## underdense amorphous InGaZnO₄ of density 5.53 g/cm³, In atom (bonded to 5 O at 2.05 to 2.59 Å), defect-free, melt-quenched sample 7
LAK on r²SCAN geometries results
remark: such values missed their lab check, which had only other elements; a learned potential made the glass
quadrupole coupling C_Q of ¹¹⁵In: -224 MHz